Calculated properties

crystal	space group	case	functional	result
Sr2AuZn5	P21/m, no. 11	Pt(Au) center, substitution level 1/4	r2SCAN	average DOS within approximately ±0.4 eV of the Fermi level 0.475 states/eV per atom
Fe3Co2Ni5	P3m1, no. 156	Cu(Ni) center (site 5 of 5), with 5% copper	r2SCAN	average DOS within approximately ±0.4 eV of the Fermi level 0.922 states/eV per atom; spin polarization near EF -72.00 %; total magnetization of the cell 60.91 μB; largest local magnetic moment (spin contribution) 2.783 μB
Pd3Tl2S2	R-3m, no. 166	-	MVS	average DOS within approximately ±0.4 eV of the Fermi level 0.489 states/eV per atom
Hf6PtSe2	P31m, no. 157	I(Se) center, substitution level 1/12	HSE06	average DOS within approximately ±0.4 eV of the Fermi level 0.452 states/eV per atom
hcp iron	P63/mmc, no. 194	-	PBEsol	average DOS within approximately ±0.4 eV of the Fermi level 1.256 states/eV per atom
GeSiCSn	Pmc21, no. 26	Bi(Sn) center, substitution level 1/8	HISS	average DOS within approximately ±0.4 eV of the Fermi level 0.088 states/eV per atom
MgCu9In2	C2/m	neutral B interstitial, 36-atom cell	r2SCAN	average DOS within approximately ±0.4 eV of the Fermi level 0.332 states/eV per atom
MoMnGaC	P-3m1	Sn substituting for Ga, 1 in 8	PBEsol	average DOS within approximately ±0.4 eV of the Fermi level 0.522 states/eV per atom; spin polarization near EF -27.76 %; total magnetization of the cell 16.71 μB; largest local magnetic moment (spin contribution) 2.051 μB
In4Sb3Se	I-42m	Bi substituting for Sb (site 2 of 2), 1 in 12	r2SCAN	average DOS within approximately ±0.4 eV of the Fermi level 0.287 states/eV per atom
GaAlNP	P-4m2, no. 115	Pb(Al) center, substitution level 1/8	PBEsol	average DOS within approximately ±0.4 eV of the Fermi level 0.078 states/eV per atom
tetragonal VIr	-	Al(Ir) center, substitution level 1/16	r2SCAN	average DOS within approximately ±0.4 eV of the Fermi level 0.888 states/eV per atom
Mg3NbIr4	P4/mmm, no. 123	Sn(Mg) center (site 3 of 3), substitution level 1/12	r2SCAN+SOC	average DOS within approximately ±0.4 eV of the Fermi level 0.186 states/eV per atom
Ta2Se	P4/nmm, no. 129	Pb(Ta) center (13-fold site), substitution level 1/16	r2SCAN+rVV10+SOC	average DOS within approximately ±0.4 eV of the Fermi level 0.456 states/eV per atom
MgNbPd6	P4/mmm, no. 123	V(Mg)× center, 32-atom simulation cell	PBEsol	average DOS within approximately ±0.4 eV of the Fermi level 0.684 states/eV per atom
La2GaSi3	Fmmm	-	HISS+SOC	average DOS within approximately ±0.4 eV of the Fermi level 0.480 states/eV per atom
Au2CuIn2Sn	P-4m2, no. 115	Pb(In) center (4-fold site), substitution level 1/8	HSE06	average DOS within approximately ±0.4 eV of the Fermi level 0.319 states/eV per atom